DFT results

Crystal & Functional & W-I bond length in the first product (bond formed by the reaction) [Å] & Mayer bond order of the new W-I bond in the first product & First product's Hirshfeld charge on tungsten [e] & Newly formed H–Cl bond distance in product 2 [Å] & Mayer bond order of the second product's new hydrogen–chlorine bond \\
\hline
gas-phase formation of WO₂I₂ and HCl from WO₂ClI and HI by protonolysis & ωB97X-D3(BJ) & 2.58 & 1.13 & 0.63 & 1.28 & 0.99 \\